- Zn<sub>4</sub>V<sub>2</sub>O<sub>9</sub> in P2<sub>1</sub>, (001) facet, terminated by 2 O (out of 3 O), with O, V, a half layer of V, O, ZnO, O (out of 3 O) and 2 O beneath, from the bulk band edges: HSE06 ionization potential (IP) 9.90 eV
- C<sub>8</sub>H<sub>7</sub>Co<sub>2</sub>O<sub>6</sub>P in Cc: r2SCAN+rVV10 enthalpy of formation -0.69 eV per atom
- CeSn3 in Pm-3m, (110) surface, ending in half a plane of CeSn over 2 Sn: r2SCAN vertical relaxation of surface cerium (negative towards the centre of the slab) -0.31 Å, vertical relaxation of surface tin (negative towards the centre of the slab) -0.20 Å
- CaGeSiO<sub>5</sub> in C2/c, v<sub>Si</sub> defect: r2SCAN with HSE06 band edges PL FWHM (300 K, hole capture, initial charge -3) 0.71 eV
- AlSnSbO<sub>6</sub> in P-31c, H<sub>i</sub> defect: HSE06 (+/0) charge transition level above the VBM 3.53 eV, (+/0) charge transition level below the CBM 0.03 eV
- ordered AgIn<sub>0.5</sub>Al<sub>0.5</sub>O<sub>2</sub> in P-3m1, v<sub>O</sub> defect, site 2d at 1/3 2/3 0.09, in equilibrium with the phases into which the crystal would decompose: r2SCAN with HSE06 band edges (remark: further charges may be stable) formation energy (charge +1, Fermi level at VBM) 1.79 eV, formation energy (charge 0, Fermi level at VBM) 2.60 eV
- RhSb<sub>2</sub> in P2<sub>1</sub>/c, N<sub>Sb</sub> defect, site 4e at 0.16 0.14 0.83, in the growth that favours it most: r2SCAN with HSE06 band edges formation energy (charge 0, Fermi level at VBM) 4.36 eV, formation energy (charge -2, Fermi level at VBM) 4.98 eV
- Ca<sub>2</sub>NiSn<sub>6</sub> in Amm2, (011) facet, Sn-terminated, with Sn and Ni beneath and, on the other side, Sn-terminated, with Ca and Sn beneath: r2SCAN mean surface energy γ 0.68 J/m², mean direction-averaged surface stress (tensile positive) 1.0 N/m
- AgCu<sub>2</sub>TaSe<sub>4</sub> in P-42m, W<sub>Ta</sub> defect: r2SCAN+rVV10 with HSE06 band edges (+/0) charge transition level above the VBM 1.28 eV, (+/0) charge transition level below the CBM 1.03 eV, (0/−) charge transition level above the VBM 2.11 eV, (0/−) charge transition level below the CBM 0.20 eV
- brannerite-type MgV<sub>2</sub>O<sub>6</sub>, Va<sub>O</sub> defect, site 4i at 0.35 0 0.89, in the growth that favours it most: r2SCAN with HSE06 band edges (remark: further charges may be stable) energy of defect formation with the Fermi level at the gap centre 0.43 eV
- BaTiV<sub>2</sub>O<sub>8</sub> in P-3m1, (10-12) facet, O-terminated, with O beneath, from the bulk band edges: r2SCAN electron affinity (EA) 4.99 eV
- michenerite (BiPdTe), (110) facet, terminated by a half layer of Te, with BiPd<sub>2</sub>Te beneath: r2SCAN+rVV10 mean of the two principal surface stresses (tension positive) 1.0 N/m
- ordered Hg<sub>0.5</sub>Cd<sub>0.25</sub>Zn<sub>0.25</sub>S in I-42m, Cr<sub>Zn</sub> defect: HSE06 (2+/+) charge transition level above the VBM 0.20 eV, (2+/+) charge transition level below the CBM 1.17 eV, (+/0) charge transition level above the VBM 0.83 eV, (+/0) charge transition level below the CBM 0.54 eV
- tetragonal Ag2 Mg1 Si1 Te4 in No. 121, neutral silicon monovacancy (V_{Si}), Si-rich: r2SCAN+rVV10 formation energy 2.55 eV
- K3AlAs2 in P-1, Mg on Al's site, site 2i at 0.43 0.28 0.08: r2SCAN+rVV10 with HSE06 band edges (remark: further charges may be stable) no. of unpaired e⁻ (charge 0) 1, no. of unpaired e⁻ (charge -1) 0.00
- HfO<sub>2</sub> in Pca2<sub>1</sub>, N<sub>O</sub> defect, site 4a at 0.13 0.43 0.36: r2SCAN with HSE06 band edges (remark: further charges may be stable) (3+/2+) charge transition level above the VBM 1.28 eV, (3+/2+) charge transition level below the CBM 4.80 eV, (2+/0) charge transition level above the VBM 1.57 eV, (2+/0) charge transition level below the CBM 4.51 eV, (0/−) charge transition level above the VBM 2.30 eV, (0/−) charge transition level below the CBM 3.78 eV
- BiNiO3 in P21/m, (121) surface, ending in 3 O over O, from the bulk band edges: r2SCAN+U electron affinity (EA) 5.47 eV
- MnSn<sub>4</sub>Te<sub>5</sub> in I4, (110) facet, Sn-terminated, with Te beneath, from the bulk band edges: HSE06 ionization potential (IP) 4.25 eV
- β-Ga<sub>2</sub>O<sub>3</sub> in C2/m, v<sub>O</sub>-Mg<sub>Ga</sub> pair: HSE06 (+/−) charge transition level above the VBM 3.01 eV, (+/−) charge transition level below the CBM 1.17 eV
- Ag<sub>2</sub>SnTeSe<sub>2</sub> in Cmc2<sub>1</sub>, F<sub>Te</sub> defect, in the growth that favours it most: r2SCAN+rVV10 with HSE06 band edges formation energy (charge +1, Fermi level at VBM) 1.32 eV, formation energy (charge -1, Fermi level at VBM) 1.80 eV
- LaAu in Pnma, (001) facet, LaAu-terminated, with LaAu beneath: r2SCAN vertical relaxation of surface gold (negative towards the centre of the slab) -0.25 Å, vertical relaxation of surface lanthanum (negative towards the centre of the slab) -0.09 Å
- Sr<sub>2</sub>GaSiP in P2<sub>1</sub>/m, Li<sub>Sr</sub> defect, site 2e at 0.18 0.25 0.4: HSE06 (0/−) charge transition level above the VBM 0.00 eV, (0/−) charge transition level below the CBM 0.44 eV
- CdSn<sub>x</sub>Ge<sub>1−x</sub>As<sub>2</sub> (x = 0.9) in I-42d, random alloy: r2SCAN+rVV10 enthalpy of formation -0.17 eV per atom
- PtOF2 in Pca21: HSE06 theoretical monolayer bandgap E<sub>g</sub> 2.48 eV